Calculated properties

We ran rev-vdW-DF2//r2SCAN+rVV10 on the reaction AlMe2* → AlMe* + Me* (further dissociation; following AlMe3 → AlMe2* + Me*; the grafted Al is bonded to four Ta of the surface) on bare Ta(110) facet (slab model with a 1.23 nm² lateral cell) (remark: not checked against measurements; the initial surface has a lower form) and found that its energy of the products relative to the reactants is -0.30 eV and its ΔEr to the product at the lowest-energy site found is -0.66 eV.